Computed values

- cesium magnesium chloride (Cs6MgCl8) (space group Fm-3m, cubic): r2SCAN with spin–orbit coupling valence spin splitting 0.00 meV, valence spin splitting coefficient α 0.00 eV Å, conduction spin splitting 0.00 meV, conduction spin splitting coefficient α 0.00 eV Å
- Ca6N3ICl2 (space group P-3m1): r2SCAN with spin–orbit coupling valence spin splitting 0.00 meV, valence spin splitting coefficient α 0.00 eV Å, conduction spin splitting 0.00 meV, conduction spin splitting coefficient α 0.00 eV Å
- Sr5Ge2Te2 (space group Cmce): r2SCAN with spin–orbit coupling valence spin splitting 0.00 meV, valence spin splitting coefficient α 0.00 eV Å, conduction spin splitting 0.00 meV, conduction spin splitting coefficient α 0.00 eV Å
- C12H8N2O6U (space group Cc): r2SCAN with spin–orbit coupling valence spin splitting 14 meV, conduction spin splitting 8 meV
- magnesium indium vanadium nitride (Mg2InVN4) (space group Pmn2_1, orthorhombic): r2SCAN with spin–orbit coupling valence spin splitting 0.00 meV, conduction spin splitting 3 meV
- cesium rubidium zinc chloride (CsRb2ZnCl5) (space group I4/mcm, tetragonal): r2SCAN with spin–orbit coupling valence spin splitting 0.00 meV, valence spin splitting coefficient α 0.00 eV Å, conduction spin splitting 0.00 meV, conduction spin splitting coefficient α 0.00 eV Å
- hexagonal elpasolite Cs2NaAlF6 (space group R-3m): r2SCAN with spin–orbit coupling valence spin splitting 0.00 meV, valence spin splitting coefficient α 0.00 eV Å, conduction spin splitting 0.00 meV, conduction spin splitting coefficient α 0.00 eV Å
- (H3O)2C2O2N8 (space group C2/m, monoclinic): r2SCAN with spin–orbit coupling valence spin splitting 0.00 meV, valence spin splitting coefficient α 0.00 eV Å, conduction spin splitting 0.00 meV, conduction spin splitting coefficient α 0.00 eV Å
- K2BaThTe4 (space group P2/m): r2SCAN with spin–orbit coupling valence spin splitting 0.00 meV, valence spin splitting coefficient α 0.00 eV Å, conduction spin splitting 0.00 meV, conduction spin splitting coefficient α 0.00 eV Å
- N8Si6Sr (space group Imm2, orthorhombic): r2SCAN with spin–orbit coupling valence spin splitting 0.00 meV, conduction spin splitting 0.00 meV
- C11H16O6 (space group P21): r2SCAN with spin–orbit coupling valence spin splitting 0.00 meV, conduction spin splitting 0.00 meV
- C8H6N4OS (space group P-1, triclinic): r2SCAN with spin–orbit coupling valence spin splitting 0.00 meV, valence spin splitting coefficient α 0.00 eV Å, conduction spin splitting 0.00 meV, conduction spin splitting coefficient α 0.00 eV Å
- AtO2Ta (space group Cmcm, orthorhombic): r2SCAN with spin–orbit coupling valence spin splitting 0.00 meV, valence spin splitting coefficient α 0.00 eV Å, conduction spin splitting 0.00 meV, conduction spin splitting coefficient α 0.00 eV Å
- AsI (space group C2/m, monoclinic): r2SCAN with spin–orbit coupling valence spin splitting 0.00 meV, valence spin splitting coefficient α 0.00 eV Å, conduction spin splitting 0.00 meV, conduction spin splitting coefficient α 0.00 eV Å
- C13H19ClO4 (space group P2_1, monoclinic): r2SCAN with spin–orbit coupling valence spin splitting 2 meV, conduction spin splitting 0.00 meV
- C19H12O2S2 (space group C2/c): r2SCAN with spin–orbit coupling valence spin splitting 0.00 meV, valence spin splitting coefficient α 0.00 eV Å, conduction spin splitting 0.00 meV, conduction spin splitting coefficient α 0.00 eV Å
- Ag2O7Se2 (space group C2/m, monoclinic): r2SCAN with spin–orbit coupling valence spin splitting 0.00 meV, valence spin splitting coefficient α 0.00 eV Å, conduction spin splitting 0.00 meV, conduction spin splitting coefficient α 0.00 eV Å
- Li4TiSe4 (space group I-42m): r2SCAN with spin–orbit coupling valence spin splitting 40 meV, valence spin splitting coefficient α 0.42 eV Å, conduction spin splitting 0.00 meV
- lithium lead fluoride (LiPbF3) (space group R3c, rhombohedral): r2SCAN with spin–orbit coupling valence spin splitting 3 meV, valence spin splitting coefficient α 0.15 eV Å, conduction spin splitting 8 meV, conduction spin splitting coefficient α 0.16 eV Å
- C18H16N2O6 (space group P-1, triclinic): r2SCAN with spin–orbit coupling valence spin splitting 0.00 meV, valence spin splitting coefficient α 0.00 eV Å, conduction spin splitting 0.00 meV, conduction spin splitting coefficient α 0.00 eV Å
- barium tin telluride (BaSnTe3) (space group C2/m, monoclinic): r2SCAN with spin–orbit coupling valence spin splitting 0.00 meV, valence spin splitting coefficient α 0.00 eV Å, conduction spin splitting 0.00 meV, conduction spin splitting coefficient α 0.00 eV Å
- C10H8AgClN2 (space group C2/c, monoclinic): r2SCAN with spin–orbit coupling valence spin splitting 0.00 meV, valence spin splitting coefficient α 0.00 eV Å, conduction spin splitting 0.00 meV, conduction spin splitting coefficient α 0.00 eV Å
- HgCd4Se5 (space group R3m): r2SCAN with spin–orbit coupling valence spin splitting 0.00 meV, conduction spin splitting 0.00 meV, conduction spin splitting coefficient α 0.05 eV Å
- francium lead arsenide (FrPbAs) (space group R3m, rhombohedral): r2SCAN with spin–orbit coupling valence spin splitting 200 meV, conduction spin splitting 460 meV, conduction spin splitting coefficient α 2.2 eV Å